Calculated properties

Q: What does r2SCAN give for WS2:Nb ([Nb] = 10^20.7 cm⁻³, growth temperature 800 °C, anion share 0.9)?
A: The log10 of the holes per cm³ is 20.70 and the supersaturation is 0.0183 eV.

Task: estimate the r²SCAN result for Ca4Mg4Fe3H22 (space group P-43m).
Answer: volume 8.8 Å³/atom

Task: estimate the r²SCAN result for LuPd2Si2 (space group I4/mmm).
Answer: density 8.91 g/cm³, energy above competing phases -56 meV/atom, cohesive energy 5.27 eV/atom and states at Fermi level 0.43 per eV per atom

Task: estimate the r²SCAN result for Tb2Ni2B2C2H (space group Pm) (no spin).
Answer: volume 10.9 Å³/atom